A sheet of MoReSe4 (Cm) (1 layer) was studied in PBE+D3(BJ), where its work function φ equals 4.31 eV.